r2SCAN predicts that N-decorated O vacancy near the interface of amorphous SiO2 on amorphous InGaZnO4 (at a depth of 1.2 Å in amorphous InGaZnO4 from interface 2) (remark: one site in one model; shallow levels aren't counted; a charge that is stable in HSE06 wasn't tried in r2SCAN) has a thermodynamically stable charge state with EF at the valence band maximum of amorphous InGaZnO4 of 0.00 e and a q at EF = E_CBM of amorphous InGaZnO4 of -1 e.